interstitial O in a stack of monoclinic HfO₂(001) sandwiched between TaN(001) electrodes (2.0 angstrom from the electrode's outer atomic plane at interface no. 2, 7.5×10¹³ per square centimetre) was studied in DFT-PBEsol (remark: one site in one model; not checked against measurements), where its ΔEf at the gate-electrode Fermi level, O₂ molecules as reference equals -5.74 eV.
Within rev-vdW-DF2, Cu(111) with adsorbed NHNH is found to have a change in zero-point vibrational energy (ZPVE) upon adsorption of 0.04 eV, a total net Bader charge summed over the adsorbate atoms of -0.51 e, a Δφ on adsorption at 0.9 nm² per adsorbate of -0.77 eV and a harmonic ν_max of the adsorbate of 3298 cm⁻¹.
Cleavage through a sheet of Ge on Co sites in the (0001) plane of Co (P63/mmc) (4.78 Ge per nm² or 1 per 4 primitive cells of the plane, neutral cell, cut between atomic planes 1.98 Å apart) was studied in r2SCAN on rescaled PBEsol geometries (remark: the same calculation in PBEsol missed its lab check), where its change in relaxed ideal work of fracture per Ge atom (energy at the new surface minus that in the bulk, negative if embrittling) equals -1.18 eV and its relative change in relaxed cleavage energy compared with the pristine crystal equals -20.3 %.
an isolated neutral C–V atom pair (lowest-energy electronic solution found, head-on encounter, energy as ECM) was studied in scalar-relativistic Hartree-Fock (remark: not checked against measurements), where its turning-point distance for a collision energy of 3000 eV equals 0.2012 Å.
A Ga atom (neighbours O at 1.86, 1.90, 1.92, 1.98 and 2.07 Å; nearest metal Ga at 2.87 Å; 4.14 Å from the defect) at an O vacancy (charge +1; the missing O was bonded to 1 In and 2 Ga; nearest metals Ga at 1.5 Å, Ga at 2.1 Å, In at 2.2 Å, Ga at 3.4 Å and Ga at 3.4 Å) in a-In-Ga-O (cation ratio In:Ga = 1:2) was studied in HSE06 on r2SCAN geometries (remark: not checked against measurements; a learned potential made the glass; this method's Ga and In couplings were 30 to 70% too small in two measured radicals; the isotropic part lacks core polarization; this form is never the stable one in HSE06), where its isotropic component of the ⁶⁹Ga hyperfine coupling tensor equals 12.4 MHz, its gallium-69 principal hyperfine value of least magnitude equals 10.9 MHz, its ⁶⁹Ga hyperfine tensor eigenvalue of second-largest magnitude equals 11.2 MHz and its ⁶⁹Ga HFC tensor principal value of greatest magnitude equals 15.2 MHz.
Within harmonic transition-state theory on RPBE//rev-vdW-DF2, the reaction Ru(dmbd)(CO)2* → Ru(CO)2* + dmbd* on Ru/Si-terminated CsCl-type RuSi(110) (dmbd: 2,3-dimethylbutadiene) (remark: the saddle has no imaginary mode on a rigid slab) is found to have a log10 of the forward rate coefficient in s⁻¹ at 200 °C of -1.3, a log10 of the forward rate coefficient in s⁻¹ at 300 °C of 1.2, a log10 of the forward rate coefficient in s⁻¹ at 400 °C of 2.9 and a 300 °C reverse rate constant per site at unit coverages, log10(k/s⁻¹) of 4.4.
gas-phase SeO₂F fragmenting into SeO₂ and atomic fluorine was studied in ωB97M-V//ωB97X-D3(BJ) (remark: not checked against measurements), where its BDE at 0 K equals 1.81 eV.
Within optB88-vdW//rev-vdW-DF2, the surface reaction BH₂N(CH₃)₂_ads → N(CH₃)₂_ads + BH₂_ads over Mo(110) (remark: the same calculation in rev-vdW-DF2 missed its lab check) is found to have an ETS − EIS, with the adsorbed reactant as initial state of 1.22 eV and a saddle-point energy with respect to the gaseous reactant of -1.17 eV.
gaseous MnBr2⁻ (anion of: manganese dibromide) was studied in ωB97M-V//ωB97X-D3(BJ), where its ground-state spin multiplicity (2S + 1) equals 5.
Within ωB97M-V/C-PCM//B3LYP-D4 with no outer waters and a literature proton hydration energy, aqueous-phase dissociation according to [Cu(C₃H₄N₂)(H₂O)₃]⁺ ⇄ H⁺ + [Cu(C₃H₄N₂)(OH)] + 2 H₂O (ligand, in any protonation state: pyrazole) (remark: the same calculation in ωB97M-V/SMD missed its lab check) is found to have a pKa value at 25 °C of 6.5.
Within DFT (r2SCAN), B_Si–Al_Si in 4H-SiC (P6₃mc, no. 186) (4H polytype, charge 0, Cs symmetry, local vibrational mode: the 3rd highest of 3, mostly of atoms other than the defect's B, in a phonon gap) (remark: its lab check passed, but had no case like this; the structure may be metastable in r2SCAN) is found to have a harmonic wavenumber shift on replacing ¹²C with ¹³C at a neighboring site 1.61 Å from the defect B atom of -13.7 cm⁻¹.
A Zn atom (bonded to 4 O; 2.24 Å from the defect) at an O vacancy (charge +2; the missing O was bonded to 1 Ga and 3 Zn; nearest metals Ga at 2.1 Å, Zn at 2.2 Å, Zn at 2.2 Å, Zn at 2.2 Å and Ga at 3.0 Å) in amorphous Ga-Zn oxide (Ga:Zn = 1:1) was studied in DFT (r2SCAN) (remark: such values missed their lab check; a learned potential made the glass; includes a lasting rearrangement of the glass), where its nuclear quadrupole coupling constant C_Q of ⁶⁷Zn equals -18.0 MHz and its electric field gradient asymmetry parameter equals 0.56.